DFT results

Task: estimate the r2SCAN+rVV10 result for a sheet of WSTe (R3m) (2 layers) (remark: doubtful).
Answer: electron affinity 3.05 eV